| crystal | symmetry | case | theory | remark | result |
|---|---|---|---|---|---|
| nitrogen interstitial close to the SiO2/Si3N4 interface | - | 5.6 Å into the amorphous SiO2 from interface 1, bonded to 1 O + 1 Si at charge 0, bonded to 1 O + 2 Si at charge -1 | TASK | one site in one model; the same calculation in HSE06 missed its lab check | E(0/-1) − EV, with EV of amorphous Si3N4 1.98 eV |
| tungsten carbide | P-6m2, hexagonal | P trapped at a vacancy of W, P next to 3 C and 1 W, including the vacancy's formation, P taken from P2 gas, removed W referred to the pure element | RPBE on rescaled r²SCAN geometries | not checked against measurements | heat of solution without zero-point correction 4.74 eV; zero-point-corrected dissolution energy (zero-point term from r²SCAN) 4.76 eV |
| In in place of one Si atom in the top plane of the Si/Ti-terminated Ti5Si3(0001) surface | - | In relaxes off the site | BEEF-vdW on rescaled rev-vdW-DF2 geometries | the same calculation in rev-vdW-DF2 missed its lab check on pure metals; reference state: run without spin, though it may be magnetic | E_seg (vs. equivalent site 5.1 Å deep, negative when this site is preferred) -1.37 eV |
| single quintuple layer of In2S2Se in the α-In2Se3 type with S-In-Se-In-S atomic sheets from the bottom | - | in a form with sixfold metals and the middle anion off-centre, on the polar form's lattice | GGA-PBEsol | not checked against measurements | E − E_polar -84.70 meV per 5-atom cell |
| the reaction NbBr5* → NbBr4* + Br* on Si-terminated NbSi2(10-12) precovered with 5.2 I per nm² | - | 1.53 nm² cell | rev-vdW-DF2 | this method missed its lab check on clean surfaces' barriers; an adsorbed state may be short-lived; the saddle has no imaginary mode on a rigid slab; the surface itself rearranges; the layer rearranges into a higher form than its reference, and a lower one may exist | intrinsic activation energy of the surface step, from the adsorbed reactant 1.12 eV |
| wurtzite gallium nitride | P6_3mc, hexagonal | Ge–N complex (Ge_Ga–N_i), charge +1, spin 1/2, about C1 symmetry, nucleus: Ga with 4 N at 1.93 to 1.95 Å, 4.54 Å from the atom with the most spin | DD-PBE0 on HSE06 geometries | the isotropic part lacks core polarization | isotropic hyperfine parameter a(⁶⁹Ga) 16.0 MHz; anisotropic part (A∥ − a_iso)/2 of the ⁶⁹Ga hyperfine interaction 2.40 MHz |
| ruthenium | P6_3/mmc, hexagonal | cleavage through a sheet of Pt on Ru sites in the (0001) plane, 3.95 Pt per nm² or 1 per 4 primitive cells of the plane, neutral cell, cut between atomic planes 2.13 Å apart | r²SCAN | - | decohesion energy without relaxation at a separation of 0.25 Å beyond the equilibrium interplanar spacing 0.459 J/m²; decohesion energy without relaxation at a separation of 0.45 Å beyond the equilibrium interplanar spacing 1.150 J/m²; decohesion energy without relaxation at a separation of 0.51 Å beyond the equilibrium interplanar spacing 1.371 J/m²; decohesion energy without relaxation at a separation of 0.65 Å beyond the equilibrium interplanar spacing 1.884 J/m²; decohesion energy without relaxation at a separation of 0.9 Å beyond the equilibrium interplanar spacing 2.734 J/m²; decohesion energy without relaxation at a separation of 1.4 Å beyond the equilibrium interplanar spacing 3.995 J/m² |
| HfSiO4 | I41/amd | F on O's site next to a vacancy of Si, charge -3, atom: O with 2 Hf at 1.92 to 1.97 Å, 1.8 Å from the defect | r²SCAN ΔSCF | such values missed their lab check | O 1s core-level shift relative to the perfect crystal -3.17 eV; initial-state term of ΔEB(O 1s) (defective minus perfect crystal) -2.59 eV; final-state relaxation contribution to the O 1s BE shift from the perfect-lattice value -0.58 eV |
| amorphous In-Ga oxide (In:Ga = 1:5) | - | Ga atom (neighbours O at 1.78, 1.82, 1.89 and 1.94 Å; nearest metal Ga at 2.66 Å; 3.71 Å from the defect) at an O vacancy (charge +2; the missing O was bonded to 2 In and 2 Ga; nearest metals Ga at 1.7 Å, Ga at 2.2 Å, In at 2.5 Å, In at 2.9 Å and Ga at 3.1 Å) | LAK ΔSCF on r²SCAN geometries | not checked against measurements; a learned potential made the glass; includes a lasting rearrangement of the glass; without the cell's charged background, about 0.2 eV higher per unit of positive charge | ΔEB(Ga 2p) with respect to the pristine-film Ga average 0.60 eV |
| 6-atom Sb cluster on the Ir(111) surface | - | lowest form found, unreacted with the surface | r²SCAN+rVV10 | this method missed its lab check; a larger cell may hold a lower, longer shape; the program warned about an electronic state | cluster binding energy per atom vs. separated adatoms on the surface (positive = bound) -0.26 eV; E_(N−1) + E1 − EN (adsorbed clusters and isolated adatom) -0.73 eV; Eb/n relative to isolated gas-phase atoms (positive = bound) 4.56 eV; energy cost of dividing into two surface-bound clusters with 4 and 2 atoms -0.92 eV; energy cost of dividing into two surface-bound clusters with 3 and 3 atoms -1.04 eV |
| platinum | Fm-3m, cubic | As on Pt's site at the top of the slip by 1/6[11-2] on (111) | r²SCAN | not checked against measurements | segregation energy at the site closest to the fault plane (negative = bound) -0.215 eV; Δγ per 1% of sites (dilute random solution estimate) -16.1 mJ/m² |
| bare monoclinic HfO2(001) | - | Si atom (bonded to N and 3 C; Si-N 1.75 Å, Si-C 1.86 to 1.88 Å) of intact adsorbed SiMe3(NHSiMe3), coverage 0.95 per nm² | r²SCAN+rVV10 | the surface is metastable, as it has a lower form; at best metastable, as a reacted form is lower; a bond of the surface opens | height above the topmost non-hydrogen atom of the adsorbate-free surface 3.0 Å |
| tantalum trialuminide | I4/mmm, tetragonal | D022 structure, in compression along [100], other stresses relaxed | r²SCAN | - | deformation energy (11% compressive strain) 135.4 meV/atom; deformation energy (11.6% compressive strain) 148.3 meV/atom; deformation energy (12% compressive strain) 158.1 meV/atom; deformation energy (12.5% compressive strain) 169.4 meV/atom; deformation energy (13% compressive strain) 180.5 meV/atom; deformation energy (14% compressive strain) 201.0 meV/atom |
| beta-silicon nitride | - | Ge–Ge complex (Ge_Si–Ge_Si), charge -2, atom: Ge with 4 N at 1.78 to 1.88 Å, part of the defect | PBEsol ΔSCF on r²SCAN geometries | such values missed their lab check | Ge 2p BE shift referenced to the germanium-on-silicon defect with charge 0 -1.17 eV |
| copper | Fm-3m, cubic | randomly placed W atoms on Cu sites, 12.0 per 100 lattice sites | GGA-PBEsol | - | g(EF), electronic density of states per atom at the Fermi level 0.46 states/(eV atom) |
| dissociation of adsorbed MoO2Br2 into adsorbed MoO2Br and Br on the Mo-covered, Si-terminated Mo3Si(110) surface (17.7 Mo nm⁻²) | - | 1.35 nm² cell | harmonic transition-state theory on rev-vdW-DF2 | this method missed its lab check on clean surfaces' barriers; may be too fast, as any rise to the separated fragments isn't counted | reactive sticking coefficient at 300 °C (log10) 0.0 |
| B4 zinc oxide | - | N–vacancy complex (N_O–V_O), charge +1, Cs symmetry, local vibrational mode: the 3rd highest of 3 found about its light atoms, mostly of atoms other than the defect's N, in a phonon gap | r²SCAN | - | kinetic energy distribution (KED) fraction for one zinc atom 1.90 Å from the defect's nitrogen 0.17; kinetic energy fraction of the mode localized on the larger contributor of the 2 Zn neighbors at 1.93 Å from the defect N 0.17; squared amplitude of the normalised mass-weighted eigenvector on a Zn atom 1.93 Å from the defect N, smaller of 2 such values 0.15; kinetic energy distribution (KED) fraction for one zinc atom 1.87 Å from the defect's nitrogen 0.14 |
| solid C3H6NSb (SMILES [CH3][Sb]([CH3])[C]#N) | - | molecular crystal, space group C2/c, 4 formula units per primitive cell | PBE0-D4//rev-vdW-DF2 | the same calculation in rev-vdW-DF2 missed its lab check on differences between like compounds | sublimation energy excluding zero-point and thermal contributions 87.4 kJ/mol; enthalpy of sublimation at 298 K 82.9 kJ/mol; dispersion component (D4) of the static energy of sublimation 59.3 kJ/mol |
| alpha-molybdenum trioxide | Pnma, orthorhombic | Al interstitial defect (Al_i) | HSE | a lower state may be missing; the host's gap is unsure; this method missed its lab check | charge-state transition level (3+/2+) referenced to the VBM 2.20 eV; charge-state transition level (3+/2+) under the CBM 1.32 eV |
| monoclinic ZrO2 | P21/c | Pt on Zr's site, net spin 1 μB at charge +1 and 0 μB at charge 0 | DD-r²SCAN | - | total mass-weighted distortion ΔQ (+1/0) 2.31 amu^½ Å; largest atomic displacement between the +1 and 0 charge states 0.16 Å |
| amorphous In-Ga-Zn-O (In:Ga:Zn = 1:3:6) | - | Zn atom (bonded to 4 O; 3.42 Å from the defect) at an O vacancy with one H 4.0 Å away (charge -1; as H on metal; the missing O was bonded to 2 Ga and 2 Zn; the metals nearest to the vacant site are Ga at 1.3 Å, Zn at 1.8 Å, Zn at 2.0 Å, Zn at 3.1 Å and Ga at 3.6 Å) | LAK on r²SCAN geometries | such values missed their lab check; a learned potential made the glass; metals trap two of the electrons, and in HSE06 such forms are almost never as stable as charge +1; includes a lasting rearrangement of the glass | ⁶⁷Zn NMR quadrupolar coupling parameter C_Q 26.3 MHz |
| amorphous In-Ga oxide (In:Ga = 3:1) | - | O atom (bonded to 3 In; 3.75 Å from the defect) at interstitial H (charge -1; as a hydroxyl; nearest metals In at 2.3 Å, In at 2.4 Å, In at 2.7 Å, In at 2.9 Å and In at 2.9 Å) | LAK on r²SCAN geometries | such values missed their lab check; a learned potential made the glass; metals trap two of the electrons, and in HSE06 such forms are almost never as stable as charge +1 | ¹⁷O C_Q 4.78 MHz |
| rhombohedral lanthanum aluminate | - | Mg–N complex (Mg_Al–N_O), charge +4, C1 symmetry, local vibrational mode: the 3rd highest of 4 found about its light atoms, mostly of atoms other than the defect's N and Mg | r²SCAN | its lab check passed, but had no case like this | harm. freq. 823 cm-1; harmonic vibrational frequency with the defect's ¹⁴N replaced by ¹⁵N 820 cm-1 |
| Si2H6 adsorbed on the Si-precovered (13.7 nm⁻²), Co/Si-terminated (100) surface of CoSi | - | 1.17 nm² cell | rev-vdW-DF2 | - | q_Bader(ads) -0.05 e; change in surface work function after adsorption -0.02 eV; maximum harmonic vibrational wavenumber of the adsorbate 2147 cm-1 |
| InP (space group F-43m) doped with 6.1×10²⁰ cm⁻³ Hf occupying 3.12% of the In sublattice | - | periodic array of neutral dopants, at the undoped r2SCAN+rVV10 lattice, no spin-orbit coupling | TASK on r²SCAN geometries | not checked against measurements | theoretical EC − EV of the undoped host 1.814 eV |
| cubic indium oxide | - | C–Ga complex (C_O–Ga_In), charge +3, spin 1/2, on the In site with 6 O at a mean 2.19 Å, about C1 symmetry, nucleus: In with 5 O at 2.09 to 2.20 Å, with the most spin | r²SCAN on HSE06 geometries | probably depends on the cell's size | NQCC of ¹¹⁵In 189 MHz; Voronoi atomic spin population ρ 0.071 electrons |
| rhodium aluminide | Pm-3m, cubic | Fe on Rh's site at the antiphase boundary on (110), with a shift of 1/2[1-11], after sliding sideways from the ideal structure | RPBE on r²SCAN geometries | not checked against measurements; the guest's magnetic state differs between sites; this method finds another magnetic state | segregation energy at the site closest to the fault plane (negative = bound) 0.383 eV |
| N on O's site with added H near the interface of amorphous Al2O3 on ZnO(11-20) | - | 2.3 Å into the ZnO from interface 1 | r²SCAN | one site in one model; not checked against measurements | detachment energy of hydrogen as a free atom, with the charge state staying at +2 3.53 eV; detachment energy of hydrogen as a free atom, with the charge state staying at 0 3.97 eV; binding energy relative to an isolated H atom with the Fermi level at midgap of ZnO (positive = bound) 3.97 eV; hydrogen binding energy referenced to the isolated atom in the n-type limit (Fermi energy at the CBM of ZnO, positive if favorable) 3.50 eV |
| one O atom on free-standing monolayer h-BN with a four-atom hole (one N and its three neighbours) | - | at the transition state for passing through | r²SCAN+rVV10 | bonds of the sheet break open | out-of-plane distance from the sheet's midplane 0.00 Å; Bader effective charge of O -0.37 e; magnetic moment of O inside the projector-augmented-wave sphere 0.00 Bohr magnetons; distance from the guest O to the nearest N atom in the sheet 1.44 Å; displacement of the most displaced sheet atom 0.33 Å; E_def(sheet) 0.34 eV |
| AlH(CH3) adsorbed on the Al-terminated RuAl(100) surface pre-covered by 13.0 F nm⁻² | - | 1.07 nm² cell | rev-vdW-DF2 | a bond is so stretched that an adsorbate may be little more than its pieces; the layer rearranges into a higher form than its reference, and a lower one may exist | q_Bader(ads) 1.37 e; change in surface work function after adsorption -1.14 eV; maximum harmonic vibrational wavenumber of the adsorbate 3026 cm-1 |
| gaseous BO(OH) | - | name: hydroxooxoboron | G0W0@ωB97X-D3(BJ)//ωB97X-D3(BJ) | not checked against measurements | vertical ionization energy from occupied level 6 (counted from the HOMO, degenerate levels as one) 21.1 eV; vertical ionization energy from occupied level 7 (counted from the HOMO, degenerate levels as one) 30.4 eV; vertical ionization energy from occupied level 8 (counted from the HOMO, degenerate levels as one) 34.2 eV |
| dissociation of Ni(CH3N(CH2)CH2CH2N(CH3)CH3)* into Ni* and CH3N(CH2)CH2CH2N(CH3)CH3* on Al-terminated NiAl(100) | - | - | r²SCAN+rVV10//rev-vdW-DF2 | the same calculation in rev-vdW-DF2 missed its lab check; the barrier may be far too high, as the top wasn't joined to the reactant; no saddle, as the path falls straight to the products | energy barrier of the proposed pathway from the adsorbed reactant 0.87 eV |